First-principles data

| Compound | Symmetry | System | Theory | Remark | Result | lab value |
|---|---|---|---|---|---|---|
| CsNaZnS2 | C2/c | -3% uniaxial strain along [100] | MACE-MPA-0+D3(BJ) (machine-learned potential) | - | strain energy 1.425 meV/atom; uniaxial stress σ (positive in tension) -0.619 GPa | - |
| Cr2CN | Ama2 | - | GGA-PBEsol | - | atomic volume 8 Å³ per atom | - |
| O4 W1 Zr1 | I41/amd | - | SevenNet-0 (machine-learned potential) | - | G_Hill 69.58 GPa; Young's modulus E in the Hill approximation 186.2 GPa; ν (Hill average) 0.338; polycrystalline longitudinal elastic wave velocity vl 5.818 km s⁻¹; vt (polycrystal) 2.877 km s⁻¹; Debye temperature (elastic) 430.2 K | - |
| Mo3 Ta2 | C2/m | - | r²SCAN | - | E_form -0.1 eV/atom | - |
| Nb12InAl3 | Pmmm | +1.5% uniaxial strain along [010], other dimensions held | r²SCAN | - | mean nearest-neighbour (NN) spacing 2.622 Å; shortest bond length from Nb to its first coordination sphere 2.486 Å; longest Nb–neighbour distance in the first coordination sphere 3.270 Å | - |
| Al1 P1 S2 Se2 | P1 | - | RPA@r²SCAN | doubtful: it includes the strain energy of another functional's geometry | E_form -0.6 eV/atom | - |
| Ag2ZnSnS4 | I-42m | - | DFT-LDA | doubtful: the gap is so narrow that the bands may be crossed or inverted | theoretical Eg (direct) 0.059 eV | - |
| Mn1 Na2 Sn1 Te4 | P-4 | - | GGA-PBEsol | - | atomic volume 35 Å³ per atom | - |
| RePd5 | Cmmm | - | GGA-PBEsol | - | atomic volume 14 Å³ per atom | - |
| Al2 Ta1 Zn1 | P4/mmm | - | DFT-LDA | - | density of states within about 0.2 eV of the Fermi energy 0.460 states/eV per atom; ⟨vF⟩ 5.813 10⁵ m/s | - |
| cubic CsFeO2 | - | - | HSE | not the ground state; doubtful: it includes the strain energy of another functional's geometry | E_form -1.6 eV/atom | - |
| Gd2 Mo1 O2 | I4/mmm | - | r²SCAN-L | - | net magnetic moment μ 3.6 Bohr magnetons per atom | - |
| AgAu3Pb | C2/c | - | GGA-PBEsol | doubtful | density of states within about 0.2 eV of the Fermi energy 0.315 states/eV per atom | - |
| As1 Cu3 S4 | P-43m | (001) in-plane biaxial strain of -2.4% | r²SCAN | - | theoretical VBM–CBM gap 0.0 eV | unstrained As1 Cu3 S4 (phase not stated): band gap 1.24 eV (298 K) |
| Na2CuBr4 | Cmmm | - | PET-OMat-S (machine-learned potential) | - | E_form -1.1 eV/atom | - |
| ordered Sn0.25Ge0.5Si0.25C | Aem2 | - | HSEsol | - | theoretical VBM–CBM gap 2.1 eV | - |